Calculated properties

Within TASK, Si replacing C near the interface between nitrided SiO2 and the 4H-SiC(11-20) substrate (2.1 Å into the 4H-SiC from interface 2, at a site bonded to 4 Si) (remark: one site in one model; one charge is only metastable; the same calculation in HSE06 missed its lab check) is found to have a (+2/+1) charge transition level above the VBM of 4H-SiC of -0.75 eV and a (+1/0) charge transition level above the VBM of 4H-SiC of -0.07 eV.